intermetallic Ti8CrGa2 (Immm) was studied in r²SCAN, where its Ga quadrupolar coupling magnitude equals 9.76 MHz and its highest nuclear quadrupole resonance frequency of gallium equals 5.25 MHz.
intermetallic CaAu3InAl (C2/c) was studied in r²SCAN, where its In quadrupolar coupling magnitude equals 414 MHz, its highest nuclear quadrupole resonance frequency of indium equals 68.9 MHz, its EFG Vzz (Al) equals -0.29 ×10²¹ V/m², its quadrupole asymmetry parameter for aluminum equals 0.67, its Al quadrupolar coupling magnitude equals 1.01 MHz and its highest nuclear quadrupole resonance frequency of aluminum equals 0.283 MHz.
Within r²SCAN, Ba3Zn2In2Ge4 (P-3m1) is found to have an In quadrupolar coupling magnitude of 92.3 MHz and a highest nuclear quadrupole resonance frequency of indium of 15.4 MHz.
Within r2SCAN+rVV10, KAlSnS4 (potassium aluminum tin sulfide) (I-4) is found to have an Al quadrupolar coupling magnitude of 11.3 MHz, a highest nuclear quadrupole resonance frequency of aluminum of 3.38 MHz, an EFG Vzz (Sn) of 1.25 ×10²¹ V/m², a quadrupole asymmetry parameter for tin of 0.00, an EFG Vzz (S) of 12.8 ×10²¹ V/m² and a quadrupole asymmetry parameter for sulfur of 0.65.
intermetallic Ba2CaPd4In3 (P-4m2) was studied in r²SCAN, where its Ca quadrupolar coupling magnitude equals 3.33 MHz and its highest nuclear quadrupole resonance frequency of calcium equals 0.713 MHz.
Within r²SCAN, LaCuPO (P4/nmm) is found to have an O quadrupolar coupling magnitude of 0.638 MHz and a highest nuclear quadrupole resonance frequency of oxygen of 0.192 MHz.
Within r²SCAN, intermetallic Sc2Mg2Cu3 (R-3m) is found to have a Mg quadrupolar coupling magnitude of 4.60 MHz and a highest nuclear quadrupole resonance frequency of magnesium of 1.38 MHz.
Within r2SCAN+rVV10, Na2ReBr6 (R-3) is found to have a Re quadrupolar coupling magnitude of 32.2 MHz, a highest nuclear quadrupole resonance frequency of rhenium of 9.30 MHz, an EFG Vzz (Br) of 31.9 ×10²¹ V/m², a quadrupole asymmetry parameter for bromine of 0.04, a Br quadrupolar coupling magnitude of 238 MHz and a highest nuclear quadrupole resonance frequency of bromine of 119 MHz.
Within r2SCAN+rVV10, Rb2La2US6 (rubidium lanthanum uranium sulfide) (C2/m) is found to have a La quadrupolar coupling magnitude of 41.5 MHz and a highest nuclear quadrupole resonance frequency of lanthanum of 8.90 MHz.
Ca2Au4Ga3Ge (calcium gold gallium germanide) (P-4m2) was studied in r²SCAN, where its Ge quadrupolar coupling magnitude equals 25.3 MHz and its highest nuclear quadrupole resonance frequency of germanium equals 4.21 MHz.
Within r2SCAN+rVV10, CsNaAl2I8 (cesium sodium aluminum iodide) (P-3) is found to have a Na quadrupolar coupling magnitude of 0.178 MHz, a highest nuclear quadrupole resonance frequency of sodium of 0.089 MHz, an EFG Vzz (Al) of -0.186 ×10²¹ V/m², a quadrupole asymmetry parameter for aluminum of 0.00, an Al quadrupolar coupling magnitude of 0.661 MHz and a highest nuclear quadrupole resonance frequency of aluminum of 0.198 MHz.
Sc2ZrSnN (P4/mmm) was studied in r²SCAN, where its N quadrupolar coupling magnitude equals 0.035 MHz and its highest nuclear quadrupole resonance frequency of nitrogen equals 0.026 MHz.